Formula; Space group; Case; Theory; Remark; Result
indium phosphide InP; F4̄3m, #216; interstitial H at the In core of the 60° perfect dislocation, Burgers vector 1/2⟨110⟩, line along ⟨110⟩, glide plane (111), core structure: glide set, with a 5/7 ring and a single period, one defect per 16.7 Å of line; r2SCAN; "this method missed its lab check in Si; includes the potential of a charged line, which depends on the cell"; "dislocation binding energy of the defect with charge +1, positive if attractive 0.48 eV; dislocation binding energy of the defect with charge -1, positive if attractive 1.41 eV"
SiC; P6₃mc, #186; B_Si at the C core of the vacancy-type Frank partial, polytype 4H, Burgers vector b = 1/4[0001], line sense ⟨11-20⟩, fault lying in (0001), best core structure located, defects 12.3 Å apart along the core; HSE06 on r2SCAN geometries; the same calculation in r2SCAN missed its lab check in Si; "binding energy to the dislocation (positive = attractive) at a Fermi level 0.74 eV above the VBM 3.12 eV; binding energy to the dislocation (positive = attractive) at a Fermi level 2.27 eV above the VBM 1.03 eV"
gallium arsenide GaAs; F4̄3m, #216; Bi_As at the As core of the 90° Shockley partial dislocation, Burgers vector 1/6⟨112⟩, line along ⟨110⟩, glide plane (111), core structure: glide set, with the double-period reconstruction, one defect per 16.0 Å of line; r2SCAN; this method missed its lab check in Si; dislocation binding energy of the defect with charge 0, positive if attractive 0.54 eV
aluminum antimonide AlSb; F4̄3m, #216; gallium on the aluminum sublattice at the Sb-core 90° Shockley partial dislocation, Burgers vector 1/6⟨112⟩, line along ⟨110⟩, glide plane (111), core structure: glide set, with the double-period reconstruction, one defect per 17.5 Å of line; r2SCAN; this method missed its lab check in Si; dislocation binding energy of the defect with charge 0, positive if attractive 0.04 eV
Ge; Fd-3m; interstitial Na at the 30° Shockley partial, Burgers vector 1/6⟨112⟩, line along ⟨110⟩, glide plane (111), core structure: glide set, with its core atoms paired along the line, one defect per 16.1 Å of line; r2SCAN; this method missed its lab check in Si; dislocation binding energy of the defect with charge +1, positive if attractive 1.33 eV
aluminum nitride AlN; P6₃mc, #186; Ge substituting for Al at a c-type threading screw dislocation (TSD), b = [0001], u = [0001], lowest-energy core of those found, linear defect density 1/(10.0 Å); r2SCAN; this method missed its lab check in Si; "dislocation binding energy of the defect with charge +1, positive if attractive 0.39 eV; dislocation binding energy of the defect with charge 0, positive if attractive 2.63 eV; dislocation binding energy of the defect with charge -1, positive if attractive 4.16 eV"
Ta; Im3̄m, #229; Cl interstitial at the 1/2⟨111⟩ 71° mixed dislocation, slip vector 1/2⟨111⟩ on (110), line sense along ⟨111⟩, one defect per 8.5 Å of dislocation length; r2SCAN on PBEsol geometries; this method missed its lab check; defect–dislocation interaction energy, with attraction counted as positive 1.37 eV
gallium nitride GaN; P6₃mc, #186; Y substituting for Ga at a c-type threading screw dislocation (TSD), b = [0001], u = [0001], lowest-energy core of those found, linear defect density 1/(10.4 Å); HSE06 on r2SCAN geometries; the same calculation in r2SCAN missed its lab check in Si; "binding energy to the dislocation (positive = attractive) at a Fermi level 1.36 eV above the VBM 1.60 eV; binding energy to the dislocation (positive = attractive) at a Fermi level 3.07 eV above the VBM 1.82 eV"
Si; Fd3̄m, #227; Lomer edge dislocation with an Au interstitial, Burgers vector 1/2⟨110⟩, line along ⟨110⟩, glide plane (001), core structure: 5/7 ring, one defect per 15.4 Å of line; HSE06 on r2SCAN geometries; "the same calculation in r2SCAN missed its lab check; the crystal between the cell's cores is strongly sheared"; "segregation energy from the bulk (charge state +1) to the dislocation core (charge state 0), Fermi level at mid-gap, sign chosen so that positive means attraction 1.83 eV; dislocation binding energy of the defect with charge +1, positive if attractive 1.82 eV; dislocation binding energy of the defect with charge 0, positive if attractive 2.23 eV; dislocation binding energy of the defect with charge -1, positive if attractive 2.48 eV"
Pd; Fm3̄m, #225; Rh_Pd at the 1/2⟨110⟩ edge dislocation, slip vector 1/2⟨110⟩ on (111), line sense along ⟨112⟩, one defect per 9.5 Å of dislocation length; PBEsol; the same calculation in r2SCAN missed its lab check in other metals; defect–dislocation interaction energy, with attraction counted as positive 0.03 eV
GaSb; F-43m; Cd on Ga's site at the Ga core of the 90° Shockley partial, Burgers vector 1/6⟨112⟩, line along ⟨110⟩, glide plane (111), core structure: glide set, with the double-period reconstruction, one defect per 17.3 Å of line; HSE06 on r2SCAN geometries; "the same calculation in r2SCAN missed its lab check in Si; includes the potential of a charged line, which depends on the cell; an electronic state is unsure"; dislocation binding energy of the defect with charge -1, positive if attractive 0.16 eV
Au; Fm3̄m, #225; Re solute substituting for Au at the 60° dislocation with Burgers vector 1/2⟨110⟩, slip vector 1/2⟨110⟩ on (111), line sense along ⟨110⟩, one defect per 8.7 Å of dislocation length; PBEsol; "the same calculation in r2SCAN missed its lab check in other metals; only the best place tried, as it's hardly bound or is repelled"; defect–dislocation interaction energy, with attraction counted as positive 0.01 eV
Al; Fm3̄m, #225; Rh solute substituting for Al at the 60° dislocation with Burgers vector 1/2⟨110⟩, slip vector 1/2⟨110⟩ on (111), line sense along ⟨110⟩, one defect per 8.5 Å of dislocation length; PBEsol; the same calculation in r2SCAN missed its lab check; defect–dislocation interaction energy, with attraction counted as positive 0.27 eV
Nb; Im3̄m, #229; O interstitial at the 1/2⟨111⟩ 71° mixed dislocation, slip vector 1/2⟨111⟩ on (110), line sense along ⟨111⟩, one defect per 8.5 Å of dislocation length; PBEsol; the same calculation in r2SCAN missed its lab check in other metals; defect–dislocation interaction energy, with attraction counted as positive 0.20 eV
Mo; Im3̄m, #229; substitutional Ga on the Mo site at the 1/2⟨111⟩ 71° mixed dislocation, slip vector 1/2⟨111⟩ on (110), line sense along ⟨111⟩, one defect per 8.1 Å of dislocation length; PBEsol; the same calculation in r2SCAN missed its lab check in other metals; defect–dislocation interaction energy, with attraction counted as positive 0.65 eV